DFT results

Cs$_{2}$HgGeCl$_{6}$ in Fm$\bar{3}$m
functional: hybrid DFT (HSE06)
calculated smallest valence-to-conduction band gap at the same k-point: 2.362 eV